Computed values

MoSi2 in I4/mmm, No. 139, cleavage fracture on a (001) plane decorated with Ir_Mo substitutional defects, C11b structure with 2.44 Ir atoms per nm² (equivalently 1 per 4 2D primitive cells), neutral cell, separation between planes 1.33 Å apart, both cleavage faces terminated by Si
functional: r2SCAN
unrelaxed separation energy at an opening displacement of 0.25 Å: 0.383 J/m2
unrelaxed separation energy at an opening displacement of 0.45 Å: 0.985 J/m2
unrelaxed separation energy at an opening displacement of 0.56 Å: 1.347 J/m2
unrelaxed separation energy at an opening displacement of 0.65 Å: 1.645 J/m2
unrelaxed separation energy at an opening displacement of 0.9 Å: 2.426 J/m2
unrelaxed separation energy at an opening displacement of 1.4 Å: 3.509 J/m2

Rh in Fm-3m, No. 225, cleavage fracture on a (111) plane decorated with Zn_Rh substitutional defects, 4.0 Zn atoms/nm² (1 per 4 primitive surface cells), charge-neutral supercell, cleaved between atomic layers 2.19 Å apart
functional: r2SCAN
remark: r2SCAN probably overstates the clean faces' magnetism
unrelaxed W_sep at large separation: 4.378 J/m2

ZrB2 in P6/mmm, cleavage on the (10-11) plane, AlB2-type structure, cut between atomic planes 1.45 Å apart, with B outermost on both sides
functional: r2SCAN
unrelaxed separation energy at an opening displacement of 1.05 Å: 4.063 J/m2
unrelaxed separation energy at an opening displacement of 1.4 Å: 5.097 J/m2
unrelaxed separation energy at an opening displacement of 1.9 Å: 5.855 J/m2
unrelaxed separation energy at an opening displacement of 2.6 Å: 6.175 J/m2
unrelaxed separation energy at an opening displacement of 3.6 Å: 6.303 J/m2
unrelaxed W_sep at large separation: 6.341 J/m2

PbSe in Fm-3m, cleavage on the (111) plane, cut between atomic planes 1.78 Å apart, with Se outermost on one side and Pb on the other
functional: r2SCAN
unrelaxed separation energy at an opening displacement of 0.15 Å: 0.032 J/m2
unrelaxed separation energy at an opening displacement of 0.3 Å: 0.122 J/m2
unrelaxed separation energy at an opening displacement of 0.45 Å: 0.256 J/m2
unrelaxed separation energy at an opening displacement of 0.6 Å: 0.422 J/m2
unrelaxed separation energy at an opening displacement of 0.8 Å: 0.674 J/m2
unrelaxed separation energy at an opening displacement of 0.96 Å: 0.887 J/m2